crystal; symmetry; case; functional; remark; result
gas-phase ion-pair formation e⁻ + MgCp(SiH3) → MgCp⁺ + SiH3⁻ + e⁻; -; -; B2GP-PLYP-D3(BJ)//ωB97X-D3(BJ); not checked against measurements; thermochemical threshold energy at 0 K 7.92 eV
sinoite (Si2N2O); -; Al–F defect pair (Al_Si–F_O), minimum-energy configuration at every charge state; DD-r2SCAN; "the pair may not be bound; not checked against measurements"; "transition level above valence band (0/-2) 5.87 eV; pressure coefficient of the transition level's height above the valence band (0/-2) 4 meV/GPa; pressure coefficient of the transition level's depth below the conduction band (0/-2) 59 meV/GPa"
substitutional Ru_Ti at the coincidence-site interface of C54-structure TiSi2(001) with WC-structured TaN(0001) terminated by Ta; -; substituting on the most compressed Ti site, one solute atom per 1.38 nm², matched at 7:19 surface cells, rotated by 4.2°, TaN strained by -1.2% and -1.8%, with a the shortest axis and c the longest; r²SCAN; "not checked against measurements; an idealized interface, with no sites tried inside the TaN; the host has moments that may be an artifact"; segregation energy from a substitutional site in bulk TiSi2 (negative if bound) -0.20 eV
monoclinic ZrO2; P21/c; Ca on Zr's site next to a vacancy of O, charge 0, on the O site with 3 Zr at 2.05 to 2.16 Å; r²SCAN; such values missed their lab check; "initial-state O 1s binding-energy shift from the perfect crystal (one atom 3.1 Å from the defect's centre, the higher in value of 2 sorts there) 0.22 eV; initial-state O 1s binding-energy shift from the perfect crystal (mean over 2 atoms 3.2 Å from the defect's centre, the lower in value of 2 sorts there) -0.45 eV; initial-state O 1s binding-energy shift from the perfect crystal (one atom 3.2 Å from the defect's centre, the higher in value of 2 sorts there) 0.51 eV; initial-state O 1s binding-energy shift from the perfect crystal (one atom 3.3 Å from the defect's centre) 0.03 eV; initial-state O 1s binding-energy shift from the perfect crystal (one atom 4.1 Å from the defect's centre) 0.04 eV; initial-state O 1s binding-energy shift from the perfect crystal (one atom 5.1 Å from the defect's centre) 0.48 eV"
pristine GaN (10-10) facet; -; "surface N atom (bonded to 3 Ga, and to Si of the adsorbate; 0.1 Å above the adsorbate-free surface's top heavy atom) beside reacted SiH2I2 (split into H2ISi (on Ga and N) and I (on Ga)), adsorption density 1.01 nm⁻²"; r2SCAN ΔSCF on r2SCAN+rVV10 geometries; "its lab check passed, but had no case like this; other products may be lower"; "core-level N 1s binding energy (from the vacuum level of the adsorbate-free surface, calibrated to one measured line) 402.61 eV; core-level N 1s binding-energy shift (relative to the substrate's own line) 0.82 eV; initial-state part of the N 1s shift (relative to the substrate's own line) 0.58 eV; final-state (screening) part of the N 1s shift (relative to the substrate's own line) 0.24 eV"
amorphous InGaZnO4 surface with 6.9 OH groups per nm²; -; "band of the Zn-O stretch of O bonded to two Ga and two Zn (mixed with the Zn-C stretch of CH2 bonded to C and Zn; one mode per cell) at the reacting site before the step O-H* + O-ZnEt* → (O)2Zn* + C2H6 (earlier: ZnEt2 binds at O-H and loses Et as C2H6), 1.2 nm² surface cell"; GGA-PBEsol; "such values missed their lab check in r2SCAN+rVV10; one small patch, and a learned potential made the glass"; harmonic wavenumber 561 cm-1
zinc-blende AlP; F-43m; interstitial Zn, charge +2, no free-carrier scattering, 1e20 defects/cm³; r2SCAN + T-matrix and Boltzmann transport; "this method missed its lab check on dopants that give free carriers; the defect's scattering is probably a little low"; "mean phonon-defect scattering rate from the force-constant change alone (1 THz) 0.013 ns⁻¹; mean phonon-defect scattering rate from the force-constant change alone (1.5 THz) 0.093 ns⁻¹; mean phonon-defect scattering rate from the force-constant change alone (2 THz) 0.46 ns⁻¹; mean phonon-defect scattering rate from the force-constant change alone (3 THz) 8.9 ns⁻¹; mean phonon-defect scattering rate from the force-constant change alone (4 THz) 52 ns⁻¹; mean phonon-defect scattering rate from the force-constant change alone (6 THz) 79 ns⁻¹"
a-Si:H with 10 at.% H (H12Si108 model); -; reaction Si-H + CH3OH → Si-OCH3 + H2 of one molecule with one Si-H bond, at one 1.49 Å bond picked as typical, with the attacked Si bonded to 1 H and 3 Si, and the leaving H to 1 Si, with the molecule beside it, before it reacts; r2SCAN+rVV10; a learned potential made the glass; "distance from the attacked Si to the leaving H 1.50 Å; distance from the attacked Si to the molecule's O 3.87 Å; distance from the molecule's O to the transferred H 0.97 Å; distance from the leaving H to the transferred H 2.11 Å"
the gas-phase dissociative electron attachment e⁻ + TeCl(NHtBu) → TeCl⁻ + NHtBu; -; -; PBE0-D3(BJ)//ωB97X-D3(BJ); not checked against measurements; thermochemical threshold energy at 0 K -0.04 eV
HCOOH* → CHOH* + O* on acac-precovered Rh(211) (1.7 acac/nm²); -; 1.78 nm² cell, acac: acetylacetonate; rev-vdW-DF2; -; "O-C distance in the transition state (breaking bond) 1.99 Å; magnitude of the transition state's imaginary frequency (rigid slab) 254 cm-1; net Bader charge on the adsorbate in the transition state -0.45 e; zero-point correction to the forward barrier -0.05 eV"
H2O2 on a-Al2O3 with 7.2 F per nm²; -; intact molecule, surface coverage 0.90 nm^-2; RPBE-D3//r2SCAN+rVV10; "not checked against measurements; one small patch, and a learned potential made the glass; the surface is metastable, as it has a lower form; a bond of the surface opens"; adsorption energy (negative if bound) -1.10 eV
diffusion of the O self-interstitial along the Σ5 (310)[001] symmetric tilt grain boundary in rock-salt MgO; -; defect charge state -2; HSE; "the same calculation in r2SCAN missed its lab check; no finite-size charge correction"; "migration barrier (along [001]) 0.42 eV; migration barrier (along [1-30]) 2.65 eV; migration barrier in the easiest direction minus the bulk's 0.09 eV"
anatase TiO2(001) ALD starting surface with 4.7 terminal hydroxyls (OH) per nm²; -; "reaction O-H* + O-TiF3* → (O)2TiF2* + HF (later ligand exchange; following O-H* + TiF4 → O-TiF3* + HF; the grafted Ti is bonded to one O and one OH of the surface), 1.28 nm² supercell"; ωB97M-V//r2SCAN+rVV10; not checked against measurements; "reaction energy (to the separated products) 0.78 eV; reaction energy (to the adsorbed products, before desorption) 0.44 eV; desorption energy of the gaseous product 0.34 eV"
amorphous Ga-Zn oxide (Ga:Zn = 5:1); -; "Ga atom (neighbours O at 1.87, 1.87, 1.91 and 1.97 Å; nearest metal Ga at 2.69 Å; 4.82 Å from the defect) at an O vacancy holding one H (charge 0; as H on metal; the missing O was bonded to 3 Ga; nearest metals Ga at 1.5 Å, Ga at 2.9 Å, Ga at 3.1 Å, Ga at 3.2 Å and Ga at 3.3 Å)"; LAK on r2SCAN geometries; "not checked against measurements; a learned potential made the glass; the isotropic part lacks core polarization; this form is never the stable one in HSE06"; "isotropic ⁶⁹Ga hyperfine coupling 609 MHz; principal ⁶⁹Ga hyperfine value (smallest in size) 571 MHz; principal ⁶⁹Ga hyperfine value (middle in size) 575 MHz; principal ⁶⁹Ga hyperfine value (largest in size) 681 MHz"
elementary step Mo((CH3)3CN)2(NH3)* → Mo((CH3)3CN)2(NH2)* + H* on the Mo/N-terminated β-Mo2N(001) surface; -; -; r2SCAN+rVV10//rev-vdW-DF2; "the same calculation in rev-vdW-DF2 missed its lab check; the program warned about an electronic state"; activation barrier from the adsorbed reactant 0.95 eV
Zn on Al's site near the interface of amorphous Al2O3 on amorphous InGa3Zn2O8; -; 0.7 Å into the amorphous Al2O3 from interface 1, at a site bonded to 6 O; HSE; "one site in one model; the glass itself may hold the carrier; involves a charge at which the stack's own anions bond to each other; not converged with the cell's size; this method missed its lab check"; "transition level above valence band of amorphous InGa3Zn2O8 (+1/0) 0.38 eV; transition level below conduction band of amorphous InGa3Zn2O8 (+1/0) 2.49 eV; transition level above valence band of amorphous Al2O3 (+1/0) 0.10 eV; transition level below conduction band of amorphous Al2O3 (+1/0) 5.34 eV"
monoclinic HfO2; P21/c; In on Hf's site next to interstitial Cu, charge -1, spin 1/2, about C1 symmetry, nucleus: Hf with 7 O at 2.07 to 2.28 Å and 1 Cu at 2.69 Å, 2.69 Å from the atom with the most spin; HSE; "hardly checked against measurements for such a metal; this charge is never the stable one; the orbital term is left out, and may be large; the isotropic part lacks core polarization"; "principal ¹⁷⁷Hf hyperfine value (smallest in size) -2.60 MHz; principal ¹⁷⁷Hf hyperfine value (middle in size) -5.07 MHz; principal ¹⁷⁷Hf hyperfine value (largest in size) 6.61 MHz"
homogeneous gas reaction in which WH3F3 and SiH4 swap ligands to yield WH4F2 and SiH3F; -; -; r2SCAN-D4//ωB97X-D3(BJ); not checked against measurements; reaction enthalpy at 298 K 7.3 kJ/mol
amorphous Ta2O5 with a surface OH density of 4.7 nm⁻²; -; "surface O atom (bonded to 2 H and Ta; donating an H bond to Br; 2.0 Å below the adsorbate-free surface's top heavy atom) beside reacted HBr (split into Br (on Ta) and H (on O)), adsorption density 0.79 nm⁻²"; HSE06 ΔSCF on r2SCAN+rVV10 geometries; "its lab check passed, but had no case like this; one small patch, and a learned potential made the glass; the surface is metastable, as it has a lower form; other products may be lower"; "core-level O 1s binding energy (from the vacuum level of the adsorbate-free surface, calibrated to one measured line) 538.69 eV; core-level O 1s binding-energy shift (relative to the substrate's own line) 3.38 eV"
Cu; Fm-3m, no. 225; Au impurity on the (111) surface, stepped (557) without reconstruction, close-packed A step with fourfold microfacet, 12.4 Å terrace width, 7.6 Å of step per Au; GGA-PBEsol; "the same calculation in r2SCAN+rVV10 missed its lab check; the binding is too near zero to tell its sign"; "binding energy to the step (from its best terrace site to its best step site, positive if it gathers at steps) 0.02 eV; change in the step energy per length (on moving the Au from the terrace to the step) -2 meV/Å; log10 of the ratio of its best step site's occupancy to its best terrace site's (dilute Boltzmann estimate at 25 °C) 0.3; log10 of the ratio of its best step site's occupancy to its best terrace site's (dilute Boltzmann estimate at 200 °C) 0.2; log10 of the ratio of its best step site's occupancy to its best terrace site's (dilute Boltzmann estimate at 400 °C) 0.1"
Al(N(CH3)2)Br2 adsorbate on the Al-terminated ZrAl3(110) surface (D0₂₃ structure); -; -; rev-vdW-DF2; this method missed its lab check on binding energies; "harmonic free energy of adsorption at 10 Pa (200 °C) -1.32 eV; harmonic free energy of adsorption at 10 Pa (300 °C) -1.02 eV; harmonic free energy of adsorption at 10 Pa (400 °C) -0.74 eV"
amorphous In-Ga oxide (In:Ga = 1:2); -; "O atom (bonded to 2 In and 1 Ga; 3.30 Å from the defect) at interstitial H (charge +1; as a hydroxyl; nearest metals Ga at 2.4 Å, In at 2.6 Å, In at 2.7 Å, In at 3.0 Å and Ga at 3.1 Å)"; HSE06 on r2SCAN geometries; "such values missed their lab check; a learned potential made the glass"; quadrupole coupling C_Q of ¹⁷O 5.66 MHz
amorphous In-Ga oxide (In:Ga = 1:5); -; Ga atom (bonded to 4 O at 1.81 to 1.84 Å), defect-free, quenched sample 6; r2SCAN with semicore states; "such values missed their lab check; a learned potential made the glass"; quadrupole coupling C_Q of ⁷¹Ga -7.5 MHz
IrCl3* scission to IrCl2* + Cl* on Si-terminated IrSi (011) (axis convention b < a < c) precovered by 8.3 I nm⁻²; -; supercell area of 1.57 nm²; rev-vdW-DF2; "this method missed its lab check on clean surfaces' barriers; the layer rearranges into a higher form than its reference, and a lower one may exist; it may split as it lands; only an estimate, as no saddle converged"; activation barrier from the adsorbed reactant 0.22 eV